## Ir3Y/a-Al2O3
DFT-r2SCAN results
remark: a learned potential made the glass; this method failed a lab check: effective work function on HfO₂
effective work function: 4.124 eV

## crystalline TaWC2/a-HfO2, with 2 interfacial O atoms per nm²
DFT-r2SCAN results
remark: a learned potential made the glass; this method failed its lab check
effective work function: 4.877 eV